We ran r2SCAN on TiVRuC [P-3m1, No. 164] and found that its phonon-limited basal-plane resistivity at 300 K is 39.23 μΩ·cm, its e-ph resistivity at 300 K (I ∥ c) is 116.1 μΩ·cm, its EPC constant λ is 0.774 and its electron MFP at 300 K is 2.262 nm.

When Ga4N3As [P3m1, No. 156] is calculated with PBEsol, the calculated energy gap is 0.00 eV.

When Al4S4TeSe [Cm] (-4.5% biaxial strain in the (100) plane, other dimensions held) is calculated with HSEsol, the calculated minimum direct band gap is 1.602 eV.

When ordered Mg0.2Hg0.8S0.2Te0.8 [I-4m2, No. 119] (+0.75% biaxial strain in the (001) plane) is calculated with MACE-MPA-0 (machine-learned potential), the wavenumber of the lowest-lying optical phonon at the Brillouin zone centre (negative if imaginary) is 20.85 1/cm.

When CaMg [Pm-3m, No. 221] is calculated with AM05 (remark: without LO-TO splitting), the top zone-centre optical mode is 209 1/cm.

We ran HSE06 on Ni2InAuSn2 [P-4m2, No. 115] and found that its wavenumber of the lowest-lying optical phonon at the Brillouin zone centre (negative if imaginary) is 71.02 1/cm.

When LaLi4Ag2 [I4/mmm, No. 139] is calculated with PBEsol, the ΔHf is -0.04 eV per atom.

We ran rMS-RPBEl on PdNi2In [P4/mmm, No. 123] and found that its volume is 13.9 Å3/atom.

When NaBiHf2O6 [Imm2, No. 44] (+1% uniaxial strain along [001]) is calculated with GW (G0W0@r2SCAN), the calculated minimum direct band gap is 4.810 eV.

When WCo2 [Cmcm] is calculated with PBEsol, the wavenumber of the lowest-lying optical phonon at the Brillouin zone centre (negative if imaginary) is 113.2 1/cm.

When Ti2SnN [R-3m, No. 166] is calculated with HSE06, the ΔHf is -1.09 eV per atom.

When ordered TiGe0.5Si1.5 [C2, No. 5] is calculated with r2SCAN+rVV10, the calculated energy gap is 0.00 eV.

When ordered Ba2.5Ca0.5SiO [Imm2, No. 44] is calculated with PET-OMAD-S (machine-learned potential), the volume is 28.0 Å3/atom.

We ran LDA on InGa6P5As2 [R3m] and found that its calculated energy gap is 0.25 eV.

We ran PBEsol on BaZn2GaSn [I4mm] and found that its room-temperature resistivity is 24.5 μΩ·cm.

When CaBi2SnO6 [R3] (at 6 GPa) is calculated with AM05, the calculated energy gap is 3.07 eV.

We ran r2SCAN-L on HfPtPdZn [I-4m2, No. 119] and found that its electronic DOS in a window of about ±0.2 eV centered on the Fermi energy is 0.333 states/eV per atom and its Fermi-surface average of vF is 2.845 10⁵ m/s.

When Zn5Ag3Al4 [Cm, No. 8] is calculated with LDA, the ΔHf is -0.03 eV per atom.

When YClBr2 [C2/m, No. 12] (+1.5% biaxial strain in the (001) plane) is calculated with PET-MAD-S 1.6+D3(BJ) (machine-learned potential), the strain energy is 1.670 meV per atom and the mean in-plane stress σ∥ (positive = tensile) is 0.515 GPa.

We ran HSE06 on V3ZnC2 [P63/mmc] and found that its C33 is 321.6 GPa, its C44 is 141.5 GPa, its Poisson's ratio νH in the Hill approximation is 0.208, its speed of sound (longitudinal, polycrystalline) is 8.037 km/s, its polycrystalline shear wave velocity is 4.878 km/s and its Debye temperature (elastic) is 727.1 K.

We ran r2SCAN on In6PSb5 [C222, No. 21] (+6.75% shear strain between [100] and [010]) and found that its average nearest-neighbor distance ⟨dNN⟩ is 2.723 angstrom, its shortest P–X distance (X in the first shell) is 2.595 angstrom and its distance from phosphorus to the furthest atom in its first coordination sphere is 2.632 angstrom.

When NaLuO2 [P63/mmc] (at 2 GPa) is calculated with N12, the volume is 12.9 Å3/atom.

When ordered PtNiGe0.5Si0.5 [P4mm, No. 99] is calculated with PBEsol, the electronic DOS in a window of about ±0.2 eV centered on the Fermi energy is 0.129 states/eV per atom, the isotropic shear modulus μ (Hill approximation) is 60.94 GPa, the Hill-averaged Young's modulus is 167.4 GPa, the C11 is 278.9 GPa, the C12 is 192.0 GPa and the C13 is 171.5 GPa.

We ran PBEsol on ZrRhPdAu [Pmmm, No. 47] (+1.6% uniaxial strain along [010]) and found that its wavenumber of the lowest-lying optical phonon at the Brillouin zone centre (negative if imaginary) is 121.0 1/cm.